DFT results

DFT (PBEsol) gives the A step (close-packed, with a square microfacet) on the (111) surface of Ni (nickel) [Fm-3m] (obtained from the unreconstructed stepped (557) surface with single-layer steps and 12.0 Å terraces) a lowering of the step energy by relaxation (per period) of 51 meV, a number of missing neighbours per period (within 2.94 Å, beyond the terraces') of 2, a step period of 2.45 Å and a step height of 2.00 Å.